{"compound": "CuSO4 (copper sulfate)", "space_group": "P21/m", "system": "at 300 K", "method": "r²SCAN+rVV10", "lattice thermal conductivity κL in the a direction [W/m·K]": 2.1, "phonon thermal conductivity along b [W/m·K]": 1.8, "lattice thermal conductivity along the c axis [W/m·K]": 0.92}
{"compound": "La3CrWO6S3", "space_group": "P63/m", "system": "at 300 K", "method": "DFT-r2SCAN", "phonon thermal conductivity (κph) [W/m·K]": 3.4, "κ_lat without phonon-isotope scattering [W/m·K]": 3.5, "polycrystalline lattice thermal conductivity (100 nm grain size) [W/m·K]": 2.6, "thermal diffusivity due to phonons [mm²/s]": 1.5, "constant-volume heat capacity [MJ/(m³ K)]": 2.23, "mode-heat-capacity-weighted average anharmonic linewidth as a percentage of frequency": 1.8}
{"compound": "ordered Ga0.2Al0.8P", "space_group": "Imm2", "system": "at 600 K", "method": "DFT-r2SCAN", "phonon thermal conductivity (κph) [W/m·K]": 19, "κ_lat without phonon-isotope scattering [W/m·K]": 19, "polycrystalline lattice thermal conductivity (100 nm grain size) [W/m·K]": 9.3, "thermal diffusivity due to phonons [mm²/s]": 9.9, "constant-volume heat capacity [MJ/(m³ K)]": 1.92, "mode-heat-capacity-weighted average anharmonic linewidth as a percentage of frequency": 0.88}
{"compound": "Fe2MoO4 (molybdenum ferrite)", "space_group": "C2/m", "system": "at 600 K", "method": "r²SCAN+U", "lattice thermal conductivity κL in the a direction [W/m·K]": 8.4, "phonon thermal conductivity along b [W/m·K]": 8.7, "lattice thermal conductivity along the c axis [W/m·K]": 8.8}
{"compound": "CuPt-ordered In0.5Ga0.5As", "space_group": "R3m", "system": "at 600 K", "method": "r²SCAN+rVV10", "lattice thermal conductivity κL in the a direction [W/m·K]": 8.7, "phonon thermal conductivity along b [W/m·K]": 8.7, "lattice thermal conductivity along the c axis [W/m·K]": 7.7}
{"compound": "KNa2P3O9", "space_group": "P-1", "system": "at 300 K", "method": "DFT-r2SCAN", "lattice thermal conductivity κL in the a direction [W/m·K]": 1.2, "phonon thermal conductivity along b [W/m·K]": 1.0, "lattice thermal conductivity along the c axis [W/m·K]": 1.1}
{"compound": "Cu4 Te4 Zr1", "space_group": "I-42m", "system": "at 600 K", "method": "r²SCAN+rVV10", "phonon thermal conductivity (κph) [W/m·K]": 1.7, "κ_lat without phonon-isotope scattering [W/m·K]": 1.7, "polycrystalline lattice thermal conductivity (100 nm grain size) [W/m·K]": 1.2, "thermal diffusivity due to phonons [mm²/s]": 0.98, "constant-volume heat capacity [MJ/(m³ K)]": 1.68, "mode-heat-capacity-weighted average anharmonic linewidth as a percentage of frequency": 6.8}
{"compound": "C2 Ca1 O6 Pd1", "space_group": "R-3", "system": "at 300 K", "method": "DFT-r2SCAN", "phonon thermal conductivity (κph) [W/m·K]": 5.6, "κ_lat without phonon-isotope scattering [W/m·K]": 5.6, "polycrystalline lattice thermal conductivity (100 nm grain size) [W/m·K]": 4.0, "thermal diffusivity due to phonons [mm²/s]": 2.4, "constant-volume heat capacity [MJ/(m³ K)]": 2.31, "mode-heat-capacity-weighted average anharmonic linewidth as a percentage of frequency": 1.9}